Simulation summary

We ran transition-state theory on r2SCAN+rVV10 on a single H adatom on the bare wurtzite ZnO(10-10) surface (remark: this method missed its lab check on barriers; may depend on the cell and k-mesh) and found that its hopping rate per path in the easiest direction at 25 °C is 2.8e-05 s⁻¹, its hopping rate per path in the easiest direction at 100 °C is 0.10 s⁻¹, its hopping rate per path in the easiest direction at 250 °C is 1100 s⁻¹ and its hopping rate per path in the easiest direction at 400 °C is 200000 s⁻¹.
When (Pb, Ta) co-doped rutile TiO<sub>2</sub> with 1 Pb and 2 Ta on Ti sites in 16 formula units (lowest-energy config. found, stress = 0, SG P1, ideal rutile axes, a ≤ b) is calculated with PBEsol (remark: not checked against measurements; the rutile cell can't hold a distortion that may lower it), the unit-cell dimension a is 4.665 Å, the lattice parameter b is 4.668 Å, the lattice constant c is 3.011 Å, the cell volume divided by the number of formula units is 32.78 Å³ and the largest cell-angle deviation Δθ<sub>max</sub> from 90° is 1.2 degrees.
When the (O<sub>i</sub>–Hf<sub>Ga</sub>) defect complex in monoclinic Ga<sub>2</sub>O<sub>3</sub> (charge 0, spin 1/2, on the Ga site with 6 O at a mean 2.00 Å, about C1 symmetry, nucleus: O with 2 Ga at 1.86 to 1.92 Å, 1 Hf at 2.05 Å and 1 O at 2.05 Å, 2.05 Å from the atom with the most spin) is calculated with HSE06 (remark: this charge is never the stable one), the p-orbital spin population in the atom's PAW sphere is 0.232 electrons.
When an In atom (with a share of the trapped electrons; neighbours O at 2.17, 2.18, 2.20 and 2.26 Å; H at 2.12 Å; nearest metal In at 2.69 Å; 1.79 Å from the defect) at an O vacancy holding one H (charge -1; as H on metal; the missing O was bonded to 4 In; nearest metals In at 1.8 Å, In at 2.1 Å, In at 2.5 Å, In at 2.5 Å and Ga at 3.4 Å) in amorphous In-Ga-Zn-O (In:Ga:Zn = 4:1:1) is calculated with HSE06 ΔSCF on r2SCAN geometries (remark: not checked against measurements; a learned potential made the glass; it may ionize in a larger cell; metals trap two of the electrons, and in HSE06 such forms are almost never as stable as charge +1; without the cell's charged background, about 0.2 eV higher per unit of positive charge), the In 3d core-level shift (CLS) from the mean In binding energy in the pristine film is -0.06 eV.
When the (Si<sub>Zr</sub>–N<sub>O</sub>) defect complex in baddeleyite (ZrO<sub>2</sub>) (charge 0, spin 1/2, on the O site with 4 Zr at a mean 2.21 Å, about C1 symmetry, nucleus: Zr with 6 O at 2.03 to 2.26 Å and 1 N at 2.46 Å, 2.46 Å from the atom with the most spin) is calculated with DD-PBE0 on HSE06 geometries (remark: this charge is never the stable one; the isotropic part lacks core polarization), the ⁹¹Zr anisotropic hyperfine coupling constant b (A∥ = a + 2b) is -2.93 MHz.
When interstitial N at the (011) twin boundary in MnP-type NiSi (one solute atom per 0.66 nm²) is calculated with RPBE (remark: not checked against measurements), the segregation energy for the energetically preferred site, interstitial solute in bulk NiSi as reference (negative = stable segregation) is -0.42 eV.
When SiMe3(OMe) adsorbed on Si(111), with one H on each top Si atom (molecularly adsorbed at 0.87 per nm²) is calculated with r2SCAN+rVV10 (remark: not checked against measurements), the E<sub>ads</sub> (negative for stable adsorption) is -0.30 eV.
When gaseous Ga(CF3) (name: (trifluoromethyl)gallium) is calculated with binary-encounter-Bethe (BEB) theory on G0W0 levels//ωB97X-D3(BJ) (remark: not checked against measurements), the k<sub>ion</sub> (Maxwellian electrons, k<sub>BT</sub> = 2 eV) is 1.8e-16 m³/s, the k<sub>ion</sub> (Maxwellian electrons, k<sub>BT</sub> = 3 eV) is 1.3e-15 m³/s, the k<sub>ion</sub> (Maxwellian electrons, k<sub>BT</sub> = 5 eV) is 8.2e-15 m³/s and the k<sub>ion</sub> (Maxwellian electrons, k<sub>BT</sub> = 10 eV) is 4.6e-14 m³/s.
We ran r2SCAN with semicore states on an O atom (bonded to 1 Ga and 3 Zn at 1.86 to 2.30 Å) in non-crystalline Ga-Zn oxide of metal composition Ga:Zn = 1:5 (defect-free, melt-quenched sample 7) (remark: such values missed their lab check; a learned potential made the glass) and found that its C_Q(¹⁷O) is -2.99 MHz.
We ran HSE06 ΔSCF on r2SCAN+rVV10 geometries on a surface Hf atom (bonded to 6 O, and to Cl of the adsorbate; 1.1 Å below the adsorbate-free surface's top heavy atom; Hf-O 1.96 to 2.26 Å, Hf-adsorbate Cl 2.83 Å) beside intact adsorbed SiCl4 on hydroxylated monoclinic HfO2(001), with 7.6 bridging OH per nm² (coverage 0.95 per nm²) (remark: its lab check passed, but had no case like this; its calibration, in a metal, may not carry over; less sure for a transition metal in a compound) and found that its binding energy E<sub>b</sub> of the hafnium 4f7/2 level with respect to the vacuum level of the surface without adsorbates (calibrated to one measured line) is 21.40 eV.
We ran r2SCAN+rVV10 on a single W adatom on Ta(110) with Zn in a quarter of its top layer (remark: this method missed its lab check on metal adatoms; the added element's arrangement is assumed) and found that its adsorption energy relative to the free atom (negative = bound) is -6.307 eV.
We ran rev-vdW-DF2//r2SCAN+rVV10 on the reaction Ge2H6(g) → GeH3* + GeH3* (dissociative adsorption; GeH3 goes to the B atom and GeH3 to the Ge atom) at the two atoms of one dimer (bare Ge and bare B) on otherwise hydrogen-covered germanium (001)-(2×1) surface (2.56 nm² surface cell) (remark: not checked against measurements; other bonds change too; the product isn't quite the equation's) and found that its product energy referenced to the separated reactants is -0.73 eV.